First-principles data

Ir(111)/Ru(0001) (coherent interface, interfacial solute: C), energetically preferred site, coverage of one solute per 0.77 nm², surface cells matched 1:1, misorientation 0°, Ru in-plane strains 0.5% and 0.5% / r2SCAN meta-GGA (remark: an idealized interface, with no sites tried inside the Ru) / shortest C-Ir distance from the solute 1.99 Å / shortest C-Ru distance from the solute 2.04 Å / Bader charge of the C solute -0.77 e / Voronoi volume of the C solute 8.2 Å³